| formula | symmetry | system | functional | remark | result |
|---|---|---|---|---|---|
| In-Ga-Zn oxide (amorphous, 3:1:1 metal atomic ratio) | - | metal atom (of those within 4 Å) whose 1s level changes most at interstitial H (charge +1) | LAK on r2SCAN geometries | such values missed their lab check, which had only other elements; a learned potential made the glass; some sites include a lasting rearrangement of the glass | unsigned ¹¹⁵In QCC (C_Q), avg. of 11 In sites 234 MHz; min. absolute ¹¹⁵In QCC (C_Q, 11 In sites) 150 MHz; ¹¹⁵In C_Q magnitude (max. of 11 In sites) 309 MHz; 1σ scatter of absolute ¹¹⁵In C_Q values over 11 sites occupied by In 63 MHz; mean magnitude of the ¹¹⁵In quadrupolar coupling constant C_Q over the 4 sites coordinated by 5 O 237 MHz; mean magnitude of the ¹¹⁵In quadrupolar coupling constant C_Q over the 6 sites coordinated by 6 O 222 MHz |
| the gas-phase dissociative electron attachment e⁻ + VO2F → VOF⁻ + O | - | - | CCSD(T)//ωB97X-D3(BJ) | not checked against measurements; some of this molecule's thresholds have a large triples correction | thermodynamic threshold (T = 0 K) 4.32 eV |
| otherwise H-passivated 4H-SiC(000-1) surface with bilayer-high steps | - | reaction H(g) + CH3* → CH2* + H2(g) (abstraction by a radical) at a surface Si atom at a step's edge, next to an H-covered Si atom, in-plane cell area 2.62 nm² | RPBE//r2SCAN+rVV10 | r2SCAN+rVV10 missed its lab check on barriers; a barrierless path may exist | activation energy from the adsorbed state 0.13 eV; energy of the transition state above the separated reactants 0.21 eV; reverse activation barrier measured from the adsorbed final state 0.50 eV; maximum uphill energy along the full pathway through desorption, from any state to any later one 0.21 eV |
| isolated neutral Cr–Cu diatomic system | - | lowest potential curve found, separated-atom asymptote set to zero | scalar-relativistic ωB97M-V | not checked against measurements | two-body interaction energy at 0.25 Å separation 7558.4 eV; two-body interaction energy at 0.3 Å separation 4876.8 eV; two-body interaction energy at 0.35 Å separation 3324.2 eV; two-body interaction energy at 0.4 Å separation 2364.8 eV; two-body interaction energy at 0.45 Å separation 1646.1 eV; two-body interaction energy at 0.5 Å separation 1150.6 eV |
| wurtzite Al0.75Sc0.25N doped with Si (6.25% of cation sites), charge-compensated by cation vacancies (2.08% of cation sites) | - | (0001) film, equibiaxial strain -3%, one SQS realization, cell contents Al32Sc12Si3N48 | r2SCAN+rVV10 | - | mean Z*⊥(N), perpendicular to c -2.70 e; Z*33(N), mean, with axis 3 along c -2.82 e |
| monoclinic Al7ScN8 | Cm | C_i defect, ordered phase of the alloy | r2SCAN with HSE06 band edges | a lower state may be missing; an unsure finite-size correction; the host's gap may be too narrow | (4+/3+) thermodynamic transition level above the valence band edge 1.03 eV; (4+/3+) thermodynamic transition level below the conduction band edge 4.32 eV; (3+/2+) thermodynamic transition level above the valence band edge 1.42 eV; (3+/2+) thermodynamic transition level below the conduction band edge 3.92 eV |
| aqueous cleavage of the Si-O bond of Si(CH2Cl)(OH)2-OSiH3 (a cluster model of a low-k film or a silane's monolayer) by water | - | in neat water with 3 additional explicit waters, associative route | r2SCAN-D4/SMD//B3LYP-D4 | this method missed its lab check | relative Gibbs energy of the pre-reactive complex (25 °C, separated reactants as zero) 5.6 kJ/mol; ΔG of the first intermediate (adduct) vs. separated reactants at 25 °C 76.7 kJ/mol; G(INT2, adduct) − G(separated reactants) at 25 °C 71.7 kJ/mol; Gibbs energy ΔG of the post-reactive complex relative to the reactants at infinite separation (25 °C) 19.5 kJ/mol |
| In-Ga-Zn oxide (amorphous, 1:3:2 metal atomic ratio) | - | O atom (bonded to 2 Ga and 2 Zn; 3.24 Å from the defect) at interstitial H (charge -1; as H on metal; nearest metals Zn at 1.9 Å, In at 1.9 Å, Ga at 2.6 Å, In at 2.8 Å and Zn at 2.8 Å) | r²SCAN | not checked against measurements; a learned potential made the glass; usually not the lowest form at this charge; includes a lasting rearrangement of the glass; without the cell's charged background, about 0.2 eV higher per unit of positive charge; with the core hole its sign may differ | initial-state O 1s binding energy relative to the average for oxygen in the defect-free film 0.32 eV; defect-induced initial-state shift in the O 1s binding energy of the same atom 0.19 eV |